{"formula": "3C-gallium phosphide", "case": "As replacing Ga, charge -1, spin 1/2, about C3v symmetry, nucleus: P with 4 Ga at 2.36 Å, 5.91 Å from the atom with the most spin, mean of 6 alike", "xc": "HSE06", "remark": "the isotropic part lacks core polarization", "principal ³¹P hyperfine value (smallest in size) [MHz]": 20.0, "principal ³¹P hyperfine value (middle in size) [MHz]": 20.8, "principal ³¹P hyperfine value (largest in size) [MHz]": 24.6}